Calculated properties

Formula; Space group; Case; Theory; Remark; Result
uncovered (111) face of copper; -; "surface Cu atom (bonded to 9 Cu, and to Cl of the adsorbate; level with the adsorbate-free surface's top heavy atom; one of 4 alike) beside intact adsorbed WCl5, coverage 1.14 per nm²"; r2SCAN+rVV10; may be in another magnetic state; "minimum Cu–Cu bond length 2.49 Å; longest Cu–Cu bond length 2.56 Å; copper–chlorine bond distance to the adsorbate 2.47 Å"
gas-phase dissociation MnCp(CO)2(CNMe)⁻ → MnCp(CO)2 + CNMe⁻ (as loosely held pieces); -; CNMe: methyl isocyanide; ωB97M-V//ωB97X-D3(BJ); "not checked against measurements; the double hybrid and the other functionals disagree; a ground state's spin is unsure; the ion is at best metastable; a dipole-bound anion wouldn't show in this basis"; dissociation energy at 0 K 1.81 eV
MoN; Pnma; dissolved Na, rich limits set by the pure elements or spontaneous vacancies, ignoring other compounds; DFT (r2SCAN); "not checked against measurements; the perfect host can distort, which makes this less sure; this route is in doubt"; "activation energy for interstitial diffusion at equilibrium under Mo-rich conditions, referenced to the most stable site 8.93 eV; activation energy for interstitial diffusion at equilibrium under N-rich conditions, referenced to the most stable site 9.96 eV"
HfN(100) surface carrying 19.6 adsorbed fluorine atoms per nm², with no adsorbates beforehand; -; 0.81 nm² cell; r2SCAN+rVV10; "a rebuilt layer, which a real surface needn't reach; the slab may be too thin"; "average Bader effective charge of introduced F bonded to 2 Hf, at least one at a height exceeding 0.6 Å above that F -0.80 e; average d(F–Hf) (added F bound to 2 Hf, one or more of which sit over 0.6 Å above it) 2.100 Å"
clean TiN(100) after replacing N with 3 Cl at 2.8 nm⁻²; -; recoil ejection of Cl from the surface, kick along the outward normal to the Cl atom, which has 3 Cl-Ti bonds to the surface and lies 1.02 Å below the highest atom, 0.71 nm² cell at 0 K; r2SCAN+rVV10 on r2SCAN geometries; not checked against measurements; rigid dissociation energy for loss of neutral Cl (no atoms relaxed) 5.04 eV
Ta_4 adsorbed on pristine β-Si₃N₄(0001); -; lowest form found, unreacted with the surface; rev-vdW-DF2; "the same calculation in r2SCAN+rVV10 missed its lab check; an atom lies within the surface; rests on an intact structure that is metastable against reacting with the surface; a cluster fell apart in this method; the surface is metastable, as it has a lower form"; "formation energy per atom with respect to bulk metal 0.58 eV; mean adsorption energy per atom relative to free atoms (positive = exothermic) 7.68 eV; binding energy relative to separate adsorbed clusters of 2 and 2 atoms (positive if bound) 0.17 eV"
Bi interface diffusion at the Cu(111) ∥ TaN(0001) CSL interface (WC-type TaN, N termination); -; matched at 4:3 surface cells, rotated by 30°, TaN strained by -0.6% and -0.6%; DFT (r2SCAN); "this method missed its lab check; an idealized interface"; "relative stability of substitutional Bi (energy above the lowest-energy Bi state there) 0.26 eV; energy of the Bi–vacancy pair on the Cu lattice sites above the Bi ground-state configuration there 0.00 eV"
NiSi; Pnma; N-N pair (N off-centre on a vacant Ni site), MnP type structure, 96-site supercell; DFT (r2SCAN); "not checked against measurements; may include binding to the vacancy beside N; the two sharing one site, which wasn't tried, may be lower; the interaction reaches far, so further shells and periodic images may matter; only an order of magnitude, with no vibrational entropy"; "log₁₀ K_pair at 100 °C (dilute-limit equilibrium ratio of pair concentration to the product of isolated-solute concentrations, all per host atom) 22.4; log₁₀ K_pair at 400 °C (dilute-limit equilibrium ratio of pair concentration to the product of isolated-solute concentrations, all per host atom) 12.5"
unsaturated bond on a Ga atom bonded to three N atoms, close to the interface of SiO₂ on the polar faces of GaN; -; 0.7 Å into the GaN from interface 1, the Ga face, (0001), of GaN against SiO2, total charge 0, reaction: among the atoms of Ga-H + HCl, a step that breaks Ga-H and O-H and forms Ga-Cl and H-H; r2SCAN+rVV10; "one path at one site in one model; not checked against measurements"; "initial-state energy relative to the isolated neutral passivated site and gas-phase HCl -0.75 eV; ΔE of the final state (reference: passivated site alone at q = 0 and free HCl) -0.89 eV"
alpha-Al₂O₃; -; vanadium replacing aluminum, charge 0, spin 1, about C3 symmetry; hybrid DFT (HSE06); -; "spin population summed over all Al atoms 0.02 electrons; spin population summed over all O atoms 0.14 electrons; spin population summed over all V atoms 1.83 electrons"
bixbyite In₂O₃; No. 206; bromine replacing oxygen, charge +2, spin 1/2, about C1 symmetry, nucleus: In with 6 O at 2.11 to 2.27 Å, 2.27 Å from the atom with the most spin; PBEsol on HSE06 geometries; -; "¹¹⁵In nuclear quadrupole coupling constant 136 MHz; site spin magnetisation (Voronoi-cell integration) -0.004 electrons"
GaF3(01-12) with one added GaF3 unit; -; reaction Ga* + 3 F* + 2 HBr(g) → GaFBr2(g) + 2 HF(g) at the added Ga atom (originally bonded to 6 F), 2.01 nm² cell; HSE06-D3(BJ)//r2SCAN+rVV10; r2SCAN+rVV10 missed its lab check on which materials etch; overall reaction energy, normalized per atom removed 1.25 eV
gas-phase dissociative electron attachment e⁻ + SnH3(hmds) → SnH2(hmds) + H⁻; -; hmds: bis(trimethylsilyl)amido; r2SCAN-D4//ωB97X-D3(BJ); not checked against measurements; minimum energy thermochemically required for the reaction at 0 K 2.30 eV
F-decorated As vacancy near the Al₂O₃ interface on the As-terminated GaAs(001) surface; -; 0.7 Å into the GaAs from interface 1, the upper As-terminated (001) face of GaAs against Al2O3; hybrid DFT (HSE06); "one site in one model; includes a wider rearrangement of the stack; the defect moves or rebonds away from this site; its depth differs with its charge; not checked against measurements"; "binding energy (positive if bound) relative to interstitial F 8.9 Å into the GaAs, Fermi level at mid-gap of GaAs 3.53 eV; binding energy (positive if bound) relative to interstitial F 8.9 Å into the GaAs, Fermi level at the CBM of GaAs 2.28 eV"
zinc-blende InP; -; vacancy–phosphorus complex (V_In–P_In), charge -1, atom: In with 4 P at 2.52 to 2.60 Å, 4.0 Å from the defect; DFT (r2SCAN); -; "ground-state Bader charge of In 0.79 e; Δq_Bader(In) relative to the pristine bulk -0.03 e"
Os; No. 194; platinum diffusing by the vacancy mechanism, on Os's site, paired with a vacancy of Os; optB86b-vdW on r2SCAN geometries; not checked against measurements; "migration barrier within the (001) plane 3.11 eV; upper limit on the migration energy for diffusion in all three dimensions 3.29 eV; energy of the highest solute–vacancy exchange transition state above the lowest-energy solute–vacancy pair 2.41 eV; solute–vacancy binding enthalpy at 0 K (positive when the pair is bound) 0.39 eV"
4H-SiC; -; oxygen–phosphorus complex (Oᵢ–P_C), 4H polytype, charge 0, spin 1/2, on the quasi-cubic site of C, about C1 symmetry, nucleus: P with 1 O at 1.56 Å and 3 Si at 2.11 to 2.14 Å, part of the defect, 2.91 Å from the atom with the most spin; hybrid DFT (HSE06); "this charge is never the stable one; probably depends on the cell's size; sensitive to the k-mesh; the isotropic part lacks core polarization"; "smallest-magnitude principal value of the ³¹P hyperfine tensor 103 MHz; intermediate-magnitude principal value of the ³¹P hyperfine tensor 106 MHz; ³¹P principal hyperfine coupling constant (largest in magnitude) 155 MHz"
O vacancy in the interfacial region of orthorhombic HfO₂(100) on amorphous SiO₂; -; 0.3 Å into the orthorhombic HfO2 from interface 2, at a site bonded to 2 Hf + 1 Si; TASK; "one site in one model; the defect moves or rebonds away from this site; not converged with the cell's size; the same calculation in HSE06 missed its lab check"; (+2/0) charge transition level above the VBM of orthorhombic HfO₂ 3.39 eV
w-AlN; -; sulfur–oxygen complex (S_N–O_N), charge +1, spin 1/2, about C1 symmetry; r2SCAN on HSE06 geometries; this charge is never the stable one; "spin population summed over all Al atoms 0.61 electrons; spin population summed over all N atoms 0.29 electrons; spin population summed over all O atoms 0.09 electrons; spin population summed over all S atoms 0.00 electrons"
clean InN(000-1)-2×2 with In adatoms; -; "reaction H2O(g) → OH* + H* (dissociative adsorption; OH goes to the In adatom and H to the N rest atom) at an adatom and the nearest rest atom (bare In and bare N), 1.30 nm² cell"; rev-vdW-DF2//r2SCAN+rVV10; not checked against measurements; reaction energy ΔE, separated reactants → product -2.41 eV
Ag; No. 225; iridium diffusing by the vacancy mechanism, on Ag's site, paired with a vacancy of Ag; RPBE on r2SCAN geometries; the same calculation in r2SCAN missed its lab check on differences between solutes; "activation energy for diffusion including vacancy formation, thermal equilibrium vacancies 2.02 eV; diffusion activation energy at constant vacancy concentration 1.38 eV"
MgO; Fm-3m; vanadium (V, which isn't a vacancy) on Mg's site, charge +2, spin 1/2, about D4h symmetry, nucleus: V with 6 O at 1.90 to 1.99 Å, part of the defect and with the most spin; r2SCAN on HSE06 geometries; not checked against measurements; quadrupole coupling constant e²qQ/h for ⁵¹V -5.55 MHz
substitutional Ir on the Si site 0.6 Å below the Ni-terminated δ-Ni₂Si(100) surface; -; axes b < a < c; rev-vdW-DF2; "this method missed its lab check on pure metals; the clean slab may be magnetic"; substitutional energy of Ir at the Si site (μ_Ir and μ_Si from the pure solids) 2.38 eV
initially bare Rh(111), after adsorbing 4.0 O per nm²; -; reaction H2O(g) → O(surface) + H2(g), 0.75 nm² cell; RPBE//r2SCAN+rVV10; "r2SCAN+rVV10 missed its lab check; r2SCAN+rVV10's magnetism here may be an artefact"; average reaction energy from zero to this coverage 0.66 eV
sinoite (Si₂N₂O); -; cobalt replacing silicon, charge -1, spin 2, about C1 symmetry, nucleus: Si with 1 O at 1.63 Å and 3 N at 1.68 to 1.73 Å, 3.01 Å from the atom with the most spin; DD-PBE0 on HSE06 geometries; -; site spin magnetisation (Voronoi-cell integration) 0.009 electrons
α-cristobalite SiO₂(101) slab bearing 4.9 single silanols (≡Si-OH) per square nanometer of surface; -; band of the antisymmetric deformation of CH3 bonded to Si (6 modes per cell) at the reacting site before the step O-SiMe3* + Sn(NMe2)4 → O-Sn(NMe2)3* + SiMe3(NMe2) (earlier: SiMe3(NMe2) binds at O-H and loses NMe2 as HNMe2), 1.6 nm² cell; r2SCAN+rVV10; such values missed their lab check in r2SCAN+rVV10; "ω_harm (intensity-weighted mean) 1456 cm-1; vibrational wavenumber in the harmonic approximation with hydrogen exchanged for deuterium 1049 cm-1"
amorphous GaZnO_x (Ga/Zn = 1/1); -; "H atom (neighbours Zn at 1.62 Å (which has 3 O), Ga at 1.70 Å (3 O); nearest O at 2.49 and 2.58 Å; H at 2.08 Å) at an O vacancy holding two H (charge 0; as two H on metals; the missing O was bonded to 2 Ga and 1 Zn; nearest metals Ga at 1.7 Å, Ga at 2.0 Å, Zn at 2.4 Å, Zn at 3.0 Å and Zn at 3.3 Å)"; HSE06 on r2SCAN geometries; "such values missed their lab check, which had only other elements; a learned potential made the glass"; "nuclear quadrupole coupling constant C_Q of ²H 0.089 MHz; quadrupolar asymmetry parameter ηQ 0.21"
the intermediate in the aqueous oxidation of the Ge-Sn bond of GeH2(OH)-SnH3 (a cluster model of GeSn) by H2O2; -; "3 further explicit waters, etchant at 1 mol/L, multistep oxidation; at this point: adduct"; B3LYP-D4/C-PCM; -; interatomic distance r(Ge-Sn) for the bond to the departing group 2.629 Å
gaseous ZrCl4(SMe2); -; name: tetrachloro(dimethyl sulfide)zirconium; G0W0@ωB97X-D3(BJ)//ωB97X-D3(BJ); not checked against measurements; "IE of occupied level 7, numbered from the top with degenerate levels merged 13.2 eV; IE of occupied level 8, numbered from the top with degenerate levels merged 13.5 eV; IE of occupied level 9, numbered from the top with degenerate levels merged 13.9 eV; IE of occupied level 10, numbered from the top with degenerate levels merged 15.3 eV; IE of occupied level 11, numbered from the top with degenerate levels merged 15.7 eV; IE of occupied level 12, numbered from the top with degenerate levels merged 16.3 eV"
RuHCl(CO)₃ adsorbed on the Al/Ru-terminated RuAl(110) surface; -; -; rev-vdW-DF2; this method missed its lab check; ΔEf (vs. Ru(s), CH₄(g), H₂O(g), HCl(g), H₂(g)) 1.69 eV
m-ZrO₂; -; gold replacing zirconium, net spin 0 μB at charge +1 and 1 μB at charge 0; DD-r2SCAN; "one charge is never the lowest (negative U); such values missed their lab check"; lattice relaxation energy in charge state 0, starting from the relaxed structure of charge state +1 2.86 eV
a-Ga₂O₃; -; O atom (bonded to 3 Ga at 1.85 to 1.89 Å) (the lower in coupling of 2 such), defect-free, quenched sample 7; DFT (r2SCAN); "such values missed their lab check; a learned potential made the glass"; "C_Q(¹⁷O) 5.53 MHz; quadrupolar asymmetry parameter ηQ 0.25"